Computed values

[DFT-r2SCAN] La2BaGeN4 [Cmcm]: theoretical smallest direct band-gap energy Eg,dir = 0.97 eV
[DFT-r2SCAN] Ba2CeAg5S6 [C2/m]: theoretical smallest direct band-gap energy Eg,dir = 0.80 eV
[DFT-r2SCAN] NiCo3 [P-6m2]: slope of ln(magnetic moment) vs. ln(volume) = 0.40, K = 229 GPa
[r²SCAN+rVV10] Bi3YLa2 [Immm]: solar absorptance of an opaque sample = 59 %, T_lum (film thickness 10 nm) = 34 %, energy width ΔE of the hyperbolic window = 0.00 eV, mean ε2 over 800–2500 nm (interband only, no Drude term) = 11
[r²SCAN+SOC] ZnCeBa2S5 [Cmc21]: SOC-induced valence-band spin splitting = 0.00 meV, spin-splitting energy ΔE (CB) = 1 meV
[r²SCAN+rVV10] Cs3Hg2Br5Cl2 [I4/mmm]: mean Bader basin volume V_Bader of Cs = 39.5 Å³, mean Bader basin volume V_Bader of Hg = 20.2 Å³, mean Bader basin volume V_Bader of Br = 35.3 Å³, mean Bader basin volume V_Bader of Cl = 38.2 Å³
[DFT-r2SCAN] In2Nb5Ti4 [C2/m]: Re(ε) at 633 nm = -3.4, Im(ε) at 633 nm = 24
[r²SCAN+U] BaV2O10P2 [P21/c]: distance to the convex hull = 6 meV per atom, crystallographic density Dx = 3.90 g/cm^3
[DFT-r2SCAN] CaRb6O4 [P63mc]: per-atom electron population of the occupied Rb(4p) states = 6.0, band center ε_4p − E_VBM of occupied Rb states = -11.03 eV, per-atom electron population of the occupied O(2p) states = 5.4, band center ε_2p − E_VBM of occupied O states = -0.52 eV
[DFT-r2SCAN] Sn7Y3 [Cmmm]: energy width ΔE of the hyperbolic window = 0.00 eV, mean ε2 over 800–2500 nm (interband only, no Drude term) = 57
[GW (G0W0 from r²SCAN)] MoNaRb2F6 [Fm-3m]: theoretical smallest direct band-gap energy Eg,dir = 6.50 eV, theoretical band gap including spin-orbit coupling = 6.27 eV, energy separation between the spin-up and spin-down valence band maxima = 4.82 eV, absolute energy difference between the majority- and minority-spin CBMs = 0.15 eV, Z factor at the valence band edge = 0.82, renormalisation factor Z at the conduction-band minimum = 0.89
[DFT-r2SCAN] HfTiSi4 [Amm2]: mean Bader charge on hafnium atoms = 1.44 e, mean Bader charge on titanium atoms = 1.26 e, mean Bader charge on silicon atoms = -0.68 e
[DFT-r2SCAN] Al5Ag4CuSr2 [Amm2]: Cu–Al nearest-neighbor distance = 2.57 angstrom, Ag–Al nearest-neighbor distance = 2.60 angstrom, Sr–Cu nearest-neighbor distance = 3.27 angstrom, Sr–Ag nearest-neighbor distance = 3.34 angstrom
[r²SCAN+U] PuYSrO6 [P-31c]: formation enthalpy = -3.01 eV atom⁻¹
[DFT-r2SCAN] ScSn [Cmcm]: reflectance (λ = 450 nm) = 46 %, reflectance (λ = 550 nm) = 40 %, reflectance (λ = 633 nm) = 45 %, reflectance (λ = 650 nm) = 46 %
[DFT-HSE06] C28H28Cl2Sn2 [P-1]: theoretical smallest direct band-gap energy Eg,dir = 4.87 eV, theoretical band gap including spin-orbit coupling = 4.87 eV, theoretical minimum direct band gap with spin-orbit coupling = 4.87 eV